DFT results

Calculations on a Ge dangling bond (backed by two Si and one Ge) with added F near the interface of SiO2 on relaxed Si0.5Ge0.5(001) (0.6 Å into the Si0.5Ge0.5 from interface 2) with DFT (r2SCAN) (remark: one site in one model; the site was built around H, so may be tight; a lower structure may be missing; not checked against measurements) yield a binding energy of F relative to an interstitial F 8.8 Å into the Si0.5Ge0.5, E_F at the VBM of Si0.5Ge0.5 (positive = bound) of 1.61 eV, a F trapping energy relative to the F interstitial 8.8 Å into Si0.5Ge0.5 (positive = bound), E_F at the gap center of Si0.5Ge0.5 of 1.80 eV and a fluorine binding energy (> 0 if bound) relative to the interstitial 8.8 Å within Si0.5Ge0.5, E_F at the CBM of Si0.5Ge0.5 of 1.20 eV.